DFT results

r²SCAN run on C6 Mo1 Ti10 W1 (Cm), NSP calculation finished: density ρ = 5.92 g/cm^3, cohesive energy (E_coh) = 6.57 eV per atom, total DOS at the Fermi energy = 0.494 per eV per atom
r²SCAN run on B3 V2 (Cmcm) finished: density ρ = 5.42 g/cm^3, cohesive energy (E_coh) = 6.43 eV per atom, total DOS at the Fermi energy = 0.386 per eV per atom
r2SCAN+U run on Ba2 O9 P2 V1 (C2/c) finished: density ρ = 4.12 g/cm^3, energy relative to competing phases = -19 meV atom⁻¹
r²SCAN run on Hf1 N3 Sc2 (Immm) finished: density ρ = 7.53 g/cm^3, energy relative to competing phases = -3 meV atom⁻¹, cohesive energy (E_coh) = 6.96 eV per atom, total DOS at the Fermi energy = 0.18 per eV per atom